{"formula": "low-density a-InGaZnO4 (ρ = 5.53 g/cm³)", "case": "In atom (neighbours O at 2.09, 2.10, 2.13 and 2.18 Å; nearest metal In at 3.04 Å; 2.18 Å from the defect) at an O vacancy (charge +1; the missing O was bonded to 4 In; nearest metals In at 2.2 Å, In at 2.3 Å, In at 2.5 Å, In at 2.5 Å and Ga at 3.5 Å)", "xc": "LAK on r2SCAN geometries", "remark": "a learned potential made the glass; this form is never the stable one in HSE06", "net s spin on the atom (in its PAW sphere) [electrons]": 0.060, "net p spin on the atom (in its PAW sphere) [electrons]": 0.031, "net d spin on the atom (in its PAW sphere) [electrons]": 0.006}